Calculated properties

r²SCAN predicts that Ba1 Ca3 Rh1 (Pmma, No. 51) has a volume per atom of 38 Å^3/atom.
r²SCAN gives Ca3 P6 Pa2 Pu1 (C2/m, No. 12) a DOS(EF) (with SOC) of 0.64 per eV per atom.
r²SCAN predicts that Ac2 O4 Pt1 (Cmce, No. 64) has a hole effective mass along the c axis of 1.1 m₀, a hole effective mass along b of 1.1 m₀ and a hole effective mass along a of 48 m₀.
r2SCAN + SOC predicts that alpha-Ag₃VO₄ has a valence-band spin splitting of 0.00 meV, a spin-splitting parameter α of the valence band of 0.00 eV Å, a conduction-band spin splitting of 0.00 meV and a spin-splitting parameter α of the conduction band of 0.00 eV Å.